DFT results

## the gas-phase reaction B(OtBu)3 + H2O → B(OH)(OtBu)2 + tBuOH
PBE0-D3(BJ) results
remark: not checked against measurements
298 K reaction enthalpy: -1.6 kJ/mol
ΔS of reaction at T = 298 K and p = 1 bar: 43 J/(mol K)